First-principles data

[r2SCAN on HSE06 geometries] aluminium nitride, Be–Mg complex (BeAl–MgAl), charge 0, spin 1, about C1 symmetry, nucleus: Al with 4 N at 1.87 to 1.90 Å, 1.89 Å from the atom with the most spin (remark: the isotropic part lacks core polarization): isotropic ²⁷Al hyperfine coupling a = -13.7 MHz, axial ²⁷Al hyperfine coupling b (A∥ = a + 2b) = 0.42 MHz